Computed values

At the r2SCAN+SOC level, AsCa₃N (space group No. 62) shows a SO split-off energy of 0.10 eV, a spin-splitting energy ΔE (VB) of 0.00 meV, a valence-band spin-splitting constant of 0.00 eV Å, a conduction-band spin splitting of 0.00 meV and a conduction band spin splitting parameter αc of 0.00 eV Å. According to r2SCAN+U, Ag₂Br₆CeTl (space group No. 146) has a Vzz(Tl) of 4.74 ×10²¹ V/m² and a quadrupole asymmetry parameter for thallium of 0.00. At the DFT (r2SCAN) level, Bi₂ClO₄Yb (space group No. 123) shows an ab-plane effective electron mass of 23 mₑ. At the r2SCAN+U level, Cu₂F₈LaRb (space group No. 97) shows an E_hull of 47 meV per atom and a density of 4.49 g/cm3. At the DFT (r2SCAN) level, Ca8MgPd2 (space group C2/m) (remark: elastically unstable) shows a stiffness coefficient c44 of 7.4 GPa, a stiffness coefficient c55 of 15.5 GPa, a stiffness coefficient c66 of -2.0 GPa, a stiffness coefficient c15 of -2.0 GPa, a stiffness coefficient c25 of -5.2 GPa and a stiffness coefficient c35 of 2.4 GPa. According to DFT (r2SCAN), ε-Hf₃N₂ has an enthalpy of formation of -1.6 eV per atom. At the r2SCAN+U+rVV10 level, I₄PuTi (space group No. 12) shows a magnetization of 0.41 T and a spin polarization of the density of states at the Fermi level of 100 %. At the r2SCAN+rVV10 shifted to the HSE06 gap level, C2H4BrN3 (space group P21/c) shows a direct absorption edge (α = 1 μm⁻¹) of 5.38 eV, a computed onset energy in excess of the band gap Eg of 0.09 eV, a direct absorption edge (α = 10 μm⁻¹) of 5.52 eV, an absorption coefficient at 589 nm from direct transitions of 0.00 per μm and a η_max of an ideal 0.5 μm thick solar cell (direct transitions only) of 0.0 %. At the r2SCAN+rVV10 level, FrBaNbS4 (space group P21/m) shows a me*[010] of 2.0 mₑ, an effective electron mass at 6° to the a direction of 3.1 mₑ and a conduction-band effective mass at 6° from the normal to the (001) plane of 5.0 mₑ. According to DFT (r2SCAN), Au₂CuMg₃ (space group No. 65) has a 450 nm reflectance of 85 %, a 550 nm reflectance of 86 %, a 633 nm reflectance of 85 % and a 650 nm reflectance of 84 %. At the DFT (r2SCAN) level, BaO₈PuV₂ (space group No. 12) shows an enthalpy of formation of -3.0 eV per atom. At the DFT (r2SCAN) level, MnPtZn₄ (space group No. 65) shows a mean atomic volume of 14 Å3/atom.